DFT results

Si substituting for Ni at the symmetric Σ3 [1-10] tilt grain boundary with (111) boundary plane in fluorite NiSi2, areal concentration: one antisite defect in every 0.88 nm² by RPBE (remark: not checked against measurements) -> segregation energy from a substitutional site in bulk NiSi2 (negative if bound) (most stable site) -0.84 eV
S substituting for Si at the coincidence interface of Si-terminated NiSi2(111) with Ti-terminated TiN(111), most compressed Si site, solute density 1/0.88 nm⁻², coincidence cell 7:12, twist 10.9°, ε(TiN) = -2.8%, -2.8% by r2SCAN (remark: not checked against measurements; an idealized interface, with no sites tried inside the TiN; the solute relaxes over 1 Å off that site) -> segregation energy from a substitutional site in bulk NiSi2 (negative if bound) -0.47 eV
Si substituting for Ni at the coincidence interface of Si-terminated NiSi2(111) with Ta-terminated WC-type TaN(0001), one antisite atom per 0.88 nm², 7:12 coincidence of surface cells, 10.9° rotation, TaN strained by -1% and -1% by r2SCAN (remark: not checked against measurements; an idealized interface, with no sites tried inside the TaN) -> segregation energy from a substitutional site in bulk NiSi2 (negative if bound) (most stable site) -1.01 eV